First-principles data

AuInGa2As2Te2 in P-4m2 by r2SCAN meta-GGA -> density 6.39 g/cm³, energy above competing phases 80 meV/atom, cohesive energy 3.04 eV/atom, states at Fermi level 0.01 per eV per atom
Ti2TaOs2Ag2 in I4/mmm by r2SCAN meta-GGA -> density 12.68 g/cm³, energy above competing phases 192 meV/atom, cohesive energy 5.89 eV/atom, states at Fermi level 0.73 per eV per atom
RaY2Se4 in Pnma by r2SCAN meta-GGA -> density 5.71 g/cm³, energy above competing phases -65 meV/atom, cohesive energy 5.11 eV/atom
Ca6La5InGa18O6S36 in P1 by HSE06 hybrid DFT -> density 3.74 g/cm³
Ca7CuZn8O16 in Pmn21 by DFT (PBEsol) -> density 4.98 g/cm³, energy above competing phases 67 meV/atom
Sc2GeTe4 in R-3m by r2SCAN+rVV10 -> density 5.49 g/cm³, energy above competing phases 76 meV/atom, cohesive energy 4.19 eV/atom
Sc5Te6Se2 in C2/m by DFT (PBEsol) -> density 5.31 g/cm³, energy above competing phases 65 meV/atom, states at Fermi level 0.28 per eV per atom
NaSc3In2Se6 in Cmcm by r2SCAN meta-GGA -> density 4.79 g/cm³, energy above competing phases 47 meV/atom, cohesive energy 4.26 eV/atom
SnS2 in R-3m by r2SCAN+rVV10 -> density 4.38 g/cm³, energy above competing phases -86 meV/atom, cohesive energy 3.73 eV/atom [experiment: SnS2 (P-3m1): density 4.5 g/cm³ (288 to 298 K), cohesive energy 3.49 eV per atom (heats of formation)]
K5As4 in C2/m by r2SCAN+rVV10 -> density 2.91 g/cm³, energy above competing phases -10 meV/atom, cohesive energy 2.46 eV/atom, states at Fermi level 0.20 per eV per atom
Nb2Se in P4/nmm by vdW-DF-cx -> density 7.93 g/cm³, energy above competing phases 14 meV/atom, states at Fermi level 0.64 per eV per atom
ZnInAl2AsSe4 in P1 by r2SCAN+rVV10 -> density 4.64 g/cm³, energy above competing phases 28 meV/atom, cohesive energy 3.67 eV/atom
Mn12P23N in P1 by r2SCAN meta-GGA -> density 4.73 g/cm³, cohesive energy 3.74 eV/atom
CdSb2O6 in Pnma by r2SCAN+rVV10 -> density 6.95 g/cm³, energy above competing phases 10 meV/atom, cohesive energy 4.27 eV/atom
MgIn4 in I4/mmm by r2SCAN+rVV10 -> density 6.60 g/cm³, cohesive energy 2.53 eV/atom, states at Fermi level 0.399 per eV per atom
Ti2W7N10 in P4/mbm, non-spin-polarized by r2SCAN meta-GGA -> density 12.09 g/cm³, cohesive energy 6.70 eV/atom, states at Fermi level 0.203 per eV per atom
Ca2MgCdS4 in P4/mmm by r2SCAN+rVV10 -> density 3.42 g/cm³, energy above competing phases 68 meV/atom, cohesive energy 4.28 eV/atom
RhIrP in Pnma by r2SCAN meta-GGA -> density 13.30 g/cm³, energy above competing phases 172 meV/atom, cohesive energy 5.81 eV/atom, states at Fermi level 0.71 per eV per atom
LuMo3 in P4/nmm by r2SCAN meta-GGA -> density 10.48 g/cm³, energy above competing phases 69 meV/atom, cohesive energy 5.24 eV/atom, states at Fermi level 0.34 per eV per atom
CaGa2SiO6 in P-1 by r2SCAN meta-GGA -> density 4.50 g/cm³, energy above competing phases 12 meV/atom, cohesive energy 5.63 eV/atom
La16Rh15In8C in Imm2 by r2SCAN meta-GGA -> density 8.38 g/cm³, energy above competing phases 73 meV/atom, cohesive energy 5.00 eV/atom, states at Fermi level 0.57 per eV per atom
ReB3O8 in Amm2 by r2SCAN meta-GGA -> density 3.88 g/cm³, energy above competing phases 44 meV/atom, cohesive energy 6.23 eV/atom
Cs2PtTe2S in P-1 by r2SCAN+rVV10 -> density 5.73 g/cm³, energy above competing phases 27 meV/atom, cohesive energy 3.54 eV/atom
NaPb14GdS16 in I4/mmm by r2SCAN+rVV10 -> density 7.20 g/cm³, energy above competing phases 9 meV/atom, cohesive energy 3.89 eV/atom